Computed values

Crystal	Case	Theory	Remark	Result
amorphous InGaZnO4 of low density (5.24 g/cm³)	O atom (bonded to 2 Ga and 1 Zn; 3.77 Å from the defect) at interstitial H (charge -1; as a hydroxyl; nearest metals Ga at 2.4 Å, Zn at 2.5 Å, Ga at 2.6 Å, Zn at 2.6 Å and Zn at 3.0 Å)	HSE06 on r2SCAN geometries	such values missed their lab check; a learned potential made the glass; metals trap two of the electrons, and in HSE06 such forms are almost never as stable as charge +1; includes a lasting rearrangement of the glass	oxygen-17 quadrupolar coupling C_Q 5.50 MHz
amorphous In-Ga-Zn oxide (In:Ga:Zn = 2:2:1)	O atom (bonded to 1 In, 1 Ga and 1 Zn; 2.85 Å from the defect) at interstitial H (charge -1; as H on metal; nearest metals Ga at 1.7 Å, Zn at 1.7 Å, In at 3.0 Å, Ga at 3.0 Å and In at 3.2 Å)	r2SCAN meta-GGA	such values missed their lab check; a learned potential made the glass; usually not the lowest form at this charge; includes a lasting rearrangement of the glass; the sign means little, as η is near 1	oxygen-17 quadrupolar coupling C_Q -4.91 MHz; asymmetry ηQ of the quadrupole coupling tensor 0.90
In-Ga-Zn oxide (amorphous, 4:2:3 metal atomic ratio)	O atom (bonded to 1 In, 1 Ga and 1 Zn at 1.83 to 2.02 Å), defect-free, melt-quenched sample 2	HSE06 on r2SCAN geometries	such values missed their lab check; a learned potential made the glass	oxygen-17 quadrupolar coupling C_Q 5.15 MHz
amorphous Ga-Zn oxide (Ga:Zn = 5:1)	O atom (bonded to 3 Ga and 1 Zn; to 3 Ga without the defect; 2.60 Å from the defect) at an O vacancy holding two H (charge +2; as one H on metal and a hydroxyl; the missing O was bonded to 2 Ga and 2 Zn; nearest metals Ga at 1.8 Å, Zn at 2.2 Å, Ga at 2.3 Å, Zn at 2.5 Å and Ga at 3.2 Å)	LAK on r2SCAN geometries	such values missed their lab check; a learned potential made the glass; the sign means little, as η is near 1	oxygen-17 quadrupolar coupling C_Q -2.14 MHz
In-Ga-Zn oxide (amorphous, 1:1:2 metal atomic ratio)	O atom (bonded to 1 In, 1 Ga and 2 Zn at 1.87 to 2.18 Å), defect-free, melt-quenched sample 1	r2SCAN meta-GGA	such values missed their lab check; a learned potential made the glass	oxygen-17 quadrupolar coupling C_Q -2.87 MHz; asymmetry ηQ of the quadrupole coupling tensor 0.59
amorphous In-Ga-Zn oxide (In:Ga:Zn = 5:1:6)	O atom (bonded to 4 In; 3.22 Å from the defect) at interstitial H (charge -1; as H on metal; nearest metals Zn at 1.7 Å, Zn at 1.7 Å, Zn at 1.8 Å, In at 2.9 Å and Zn at 3.3 Å)	HSE06 on r2SCAN geometries	such values missed their lab check; a learned potential made the glass; usually not the lowest form at this charge; includes a lasting rearrangement of the glass	oxygen-17 quadrupolar coupling C_Q -1.25 MHz
In-Ga-Zn oxide (amorphous, 1:3:2 metal atomic ratio)	O atom (bonded to 1 In, 1 Ga and 1 Zn; 3.39 Å from the defect) at an O vacancy (charge 0; the missing O was bonded to 2 In, 1 Ga and 1 Zn; nearest metals In at 1.4 Å, Ga at 1.6 Å, In at 2.5 Å, Zn at 2.6 Å and Ga at 3.7 Å)	HSE06 on r2SCAN geometries	such values missed their lab check; a learned potential made the glass	oxygen-17 quadrupolar coupling C_Q 5.08 MHz
amorphous In-Zn mixed oxide with a molar In-to-Zn ratio of 1:5	O atom (bonded to 4 Zn at 1.94 to 2.01 Å), defect-free, melt-quenched sample 1	HSE06 on r2SCAN geometries	such values missed their lab check; a learned potential made the glass	oxygen-17 quadrupolar coupling C_Q -1.78 MHz
amorphous In-Ga mixed oxide with a molar In-to-Ga ratio of 1:5	O atom (bonded to 3 Ga at 1.86 to 1.91 Å), defect-free, melt-quenched sample 1	r2SCAN with semicore states	such values missed their lab check; a learned potential made the glass	oxygen-17 quadrupolar coupling C_Q 4.55 MHz
amorphous Ga-Zn oxide (Ga:Zn = 1:2)	O atom (bonded to 4 Zn; 3.61 Å from the defect) at interstitial H (charge -1; as a hydroxyl; nearest metals Zn at 2.5 Å, Zn at 2.7 Å, Zn at 2.8 Å, Ga at 2.9 Å and Ga at 3.0 Å)	HSE06 on r2SCAN geometries	such values missed their lab check; a learned potential made the glass; it may ionize in a larger cell; metals trap two of the electrons, and in HSE06 such forms are almost never as stable as charge +1	oxygen-17 quadrupolar coupling C_Q 1.69 MHz
amorphous In-Ga-Zn oxide (In:Ga:Zn = 1:2:1)	O atom (bonded to 2 In, 1 Ga and 1 Zn; to 1 In, 1 Ga and 1 Zn without the defect; 2.42 Å from the defect) at an O vacancy holding one H (charge +1; as H on metal; the missing O was bonded to 1 In, 2 Ga and 1 Zn; nearest metals Zn at 1.9 Å, In at 2.0 Å, Ga at 2.4 Å, Ga at 2.9 Å and Ga at 3.2 Å)	HSE06 on r2SCAN geometries	such values missed their lab check; a learned potential made the glass; includes a lasting rearrangement of the glass	oxygen-17 quadrupolar coupling C_Q -2.71 MHz
amorphous In-Zn mixed oxide with a molar In-to-Zn ratio of 1:2	O atom (bonded to 1 In and 3 Zn; 3.05 Å from the defect) at interstitial H (charge -1; as H on metal; nearest metals Zn at 1.6 Å, Zn at 1.8 Å, Zn at 2.3 Å, Zn at 3.1 Å and In at 3.3 Å)	r2SCAN meta-GGA	such values missed their lab check; a learned potential made the glass; usually not the lowest form at this charge; includes a lasting rearrangement of the glass	oxygen-17 quadrupolar coupling C_Q 2.30 MHz; asymmetry ηQ of the quadrupole coupling tensor 0.25
In-Ga-Zn oxide (amorphous, 3:1:2 metal atomic ratio)	O atom (bonded to 1 In, 1 Ga and 2 Zn at 1.91 to 2.12 Å), defect-free, melt-quenched sample 3	r2SCAN with semicore states	such values missed their lab check; a learned potential made the glass	oxygen-17 quadrupolar coupling C_Q 2.66 MHz
amorphous In-Zn mixed oxide with a molar In-to-Zn ratio of 1:3	O atom (bonded to 1 In and 3 Zn; 3.95 Å from the defect) at interstitial H (charge +1; as a hydroxyl; nearest metals Zn at 2.4 Å, Zn at 2.5 Å, Zn at 2.5 Å, Zn at 2.5 Å and In at 2.6 Å)	LAK on r2SCAN geometries	such values missed their lab check; a learned potential made the glass	oxygen-17 quadrupolar coupling C_Q 1.70 MHz
In-Ga-Zn oxide (amorphous, 2:1:2 metal atomic ratio)	O atom (bonded to 2 In, 1 Ga and 1 Zn; to 2 In and 1 Ga without the defect; 3.84 Å from the defect) at interstitial H (charge -1; as a hydroxyl; nearest metals Ga at 2.3 Å, In at 2.4 Å, Zn at 2.7 Å, In at 2.7 Å and Zn at 2.8 Å)	r2SCAN meta-GGA	such values missed their lab check; a learned potential made the glass; it may ionize in a larger cell; metals trap two of the electrons, and in HSE06 such forms are almost never as stable as charge +1; the sign means little, as η is near 1	oxygen-17 quadrupolar coupling C_Q -1.95 MHz; asymmetry ηQ of the quadrupole coupling tensor 0.90
In-Ga-Zn oxide (amorphous, 3:2:1 metal atomic ratio)	O atom (bonded to 4 In; 3.01 Å from the defect) at an O vacancy (charge 0; the missing O was bonded to 2 In and 1 Zn; nearest metals In at 1.6 Å, In at 2.3 Å, Ga at 2.8 Å, Zn at 2.9 Å and Ga at 3.4 Å)	LAK on r2SCAN geometries	such values missed their lab check; a learned potential made the glass	oxygen-17 quadrupolar coupling C_Q 3.46 MHz